{"compound": "the aqueous cleavage of the Si-N bond of Si(NHSiH3)3-NH2 (a cluster model of silicon nitride) by NH3", "system": "3 further explicit waters, etchant at 1 mol/L, associative path", "method": "ωB97M-V/SMD//B3LYP-D4", "remark": "this method missed its lab check; ωB97M-V's Si-N barriers are far below those from measured etch rates", "Gibbs free energy of activation ΔG‡ at 25 °C for the greatest climb from the reactants or any previously reached minimum [kJ mol⁻¹]": 73.1, "base-10 logarithm of the per-bond Eyring rate in s⁻¹ at 25 °C and an etchant concentration of 1 mol L⁻¹": 0.0, "log10 of the bimolecular Eyring rate constant per bond (L mol⁻¹ s⁻¹, 25 °C, dilute limit)": 0.0}
{"compound": "the aqueous cleavage of the Si-N bond of Si(NHSiH3)(NH2)2-NHSiH3 (a cluster model of silicon nitride) by two HF", "system": "3 further explicit waters, etchant at 1 mol/L, its parts already together, associative path", "method": "LC-ωPBE-D3(BJ)/SMD//B3LYP-D4", "remark": "this method missed its lab check; probably overstates the barrier, as another protonated group would leave first; ωB97M-V's Si-N barriers are far below those from measured etch rates", "Gibbs free energy of activation ΔG‡ at 25 °C for the greatest climb from the reactants or any previously reached minimum [kJ mol⁻¹]": 51.0, "common logarithm of the transition-state theory (TST) rate per bond per second with 1 molar pre-associated etchant at 25 °C": 3.9}
{"compound": "acid hydrolysis of the W–O bond in the WO₃ cluster model WO₂(OH)-OWO₂OH by aqueous H₃O⁺", "system": "etchant 1 mol dm⁻³, 1 additional explicit solvent water, hydrolytic cleavage", "method": "LC-ωPBE-D3(BJ)/SMD//B3LYP-D4", "remark": "this method missed its lab check; rough, as its top isn't a saddle; the metal has fewer neighbors than in many solids, so may react far more easily than its film; the metal may hold too few waters; with so few waters the barrier may be far off; ωB97M-V's barriers on metals are below measured ones; forms with a further bridge, which can be much lower, were left out", "Gibbs free energy of activation ΔG‡ at 25 °C for the greatest climb from the reactants or any previously reached minimum [kJ mol⁻¹]": 46.5, "base-10 logarithm of the per-bond Eyring rate in s⁻¹ at 25 °C and an etchant concentration of 1 mol L⁻¹": 4.7}
{"compound": "the aqueous cleavage of the Si-H bond of Si(SiH3)2(OH)-H (a cluster model of silicon) by F⁻ with NH4⁺", "system": "3 further explicit waters, etchant at 1 mol/L, its parts already together, associative path", "method": "ωB97M-V/SMD//B3LYP-D4", "remark": "this method missed its lab check", "Gibbs free energy of activation ΔG‡ at 25 °C for the greatest climb from the reactants or any previously reached minimum [kJ mol⁻¹]": 70.9, "common logarithm of the transition-state theory (TST) rate per bond per second with 1 molar pre-associated etchant at 25 °C": 0.4}
{"compound": "scission of the Si–O bond of Si(CF₃)(OH)₂-OSiH₃, a cluster model of a low-κ film or a silane monolayer, by HF together with H₃O⁺ in water", "system": "reactants plus 3 explicit H2O, preformed etchant complex conc. 1 M, associative mechanism", "method": "ωB97M-V/SMD//B3LYP-D4", "remark": "this method missed its lab check", "Gibbs free energy of activation ΔG‡ at 25 °C for the greatest climb from the reactants or any previously reached minimum [kJ mol⁻¹]": 37.5, "common logarithm of the transition-state theory (TST) rate per bond per second with 1 molar pre-associated etchant at 25 °C": 6.2}
{"compound": "aqueous reaction of HF₂⁻ and NH₄⁺ with SiH(OH)₂-NHSiH₃ (a model cluster for Si3N4) that breaks the Si–N bond", "system": "reactants plus 3 explicit H2O, preformed etchant complex conc. 1 M, associative mechanism", "method": "r2SCAN-D4/SMD//B3LYP-D4", "remark": "this method missed its lab check; ωB97M-V's Si-N barriers are far below those from measured etch rates", "Gibbs free energy of activation ΔG‡ at 25 °C for the greatest climb from the reactants or any previously reached minimum [kJ mol⁻¹]": 38.9, "common logarithm of the transition-state theory (TST) rate per bond per second with 1 molar pre-associated etchant at 25 °C": 6.0}
{"compound": "aqueous oxidation of the Si-B bond of SiH2(OH)-BH3⁻ (a cluster model of boron-doped silicon) by H2O2 with HCl", "system": "3 more explicit waters, c(etchant) = 1 mol/L, etchant preassembled, oxidation in one step", "method": "PBE0-D3(BJ)/SMD//B3LYP-D4", "remark": "this method missed its lab check; another of the molecules may react from a side branch more easily; a lower path may exist", "Gibbs energy of activation at 25 °C taken as the largest increase from the reactants or any preceding minimum on or off the reaction path [kJ mol⁻¹]": 97.9, "common logarithm of the transition-state theory (TST) rate per bond per second with 1 molar pre-associated etchant at 25 °C": -4.4}
{"compound": "the aqueous cleavage of the Ge-N bond of GeF3-NHGe(OH)3 (a cluster model of the oxidised surface of a nitride of Ge) by water", "system": "3 further explicit waters, in pure water, associative path", "method": "ωB97M-V/SMD//B3LYP-D4", "remark": "this method missed its lab check", "Gibbs free energy of activation ΔG‡ at 25 °C for the greatest climb from the reactants or any previously reached minimum [kJ mol⁻¹]": 42.4, "log10 of the pseudo-first-order Eyring rate constant per bond in s⁻¹ at 25 °C in pure water": 5.4}